First-principles data

formula, symmetry, method, mean atomic volume [Å³ per atom]
Sc-Ti-Mn-Pt compound Sc2Ti2MnPt5, No. 63, DFT-r2SCAN, 16.8
NaAuO2 (sodium gold oxide), No. 12, r2SCAN+rVV10, 13.0